DFT results

Compound  Space group  Method  Result
Sn4Pt3Sr2Ge  P-4m2, #115  DFT-r2SCAN  Bader volume averaged over Sr sites 19.6 Å^3; Bader volume averaged over Pt sites 28.4 Å^3; Bader volume averaged over Sn sites 22.4 Å^3; Bader volume averaged over Ge sites 23.1 Å^3
Al4ZnZr5  P4/mmm, #123  DFT-r2SCAN  Bader volume averaged over Zr sites 17.5 Å^3; Bader volume averaged over Zn sites 19.7 Å^3; Bader volume averaged over Al sites 20.9 Å^3
In8RhCa2  P4/mmm, #123  DFT-r2SCAN  Bader volume averaged over Ca sites 14.3 Å^3; Bader volume averaged over Rh sites 22.0 Å^3; Bader volume averaged over In sites 26.8 Å^3
U2PdS4  Fdd2, #43  DFT-r2SCAN  Bader volume averaged over Pd sites 18.8 Å^3; Bader volume averaged over U sites 19.0 Å^3; Bader volume averaged over S sites 23.5 Å^3